{"formula": "the reaction SiClI3* → SiI3* + Cl* on Si-terminated C49-TiSi2(021) (axes a < c < b)", "xc": "RPBE//rev-vdW-DF2", "remark": "the path may rise further; only an estimate, as no saddle converged; further bonds break past the saddle; the reactant is unbound in this method, so this means little", "activation barrier from the adsorbed reactant [eV]": 0.43}
{"formula": "Ru(10-15): cyclo[CH(CH2CH3)CH2CH2CH2CH2]* → cyclo[C(CH2CH3)CH2CH2CH2CH2]* + H*", "xc": "optB88-vdW//rev-vdW-DF2", "remark": "the same calculation in rev-vdW-DF2 missed its lab check", "activation barrier from the adsorbed reactant [eV]": 0.53, "energy of the transition state relative to the gas-phase reactant [eV]": -0.58}
{"formula": "*Al(CH3)3Br → *Al(CH3)3 + *Br over Mo(110)", "xc": "optB88-vdW//rev-vdW-DF2", "remark": "the same calculation in rev-vdW-DF2 missed its lab check; an adsorbate has partly split; a pose with a barely broken bond is lower; the path may rise further; only an estimate, as no saddle converged; further bonds break past the saddle", "activation barrier from the adsorbed reactant [eV]": 0.01}
{"formula": "reaction RhCp(CO)2* → RhCp(CO)* + CO* on Rh(111) precovered with 1.9 (Cp) per nm²", "case": "surface cell area 1.57 nm²", "xc": "RPBE//rev-vdW-DF2", "activation barrier from the adsorbed reactant [eV]": 0.07, "energy of the transition state relative to the gas-phase reactant [eV]": -0.86, "energy of the transition state less that on the clean surface, both relative to the gas [eV]": 0.52}